DFT results

Formula & Case & Method & Remark & Fermi contact term for ⁶⁹Ga [MHz] & ⁶⁹Ga anisotropic hyperfine parameter b (A∥ = a + 2b) [MHz] \\
\hline
hexagonal gallium nitride & H–Li complex (Hᵢ–Li_{Ga}), charge +1, spin 1, about Cs symmetry, nucleus: Ga with 4 N at 1.91 to 1.99 Å and 1 Li at 2.59 Å, 1.99 Å from the atom with the most spin, mean of 2 alike & DD-PBE0 on HSE06 geometries & the isotropic part lacks core polarization & -48.9 & 1.47 \\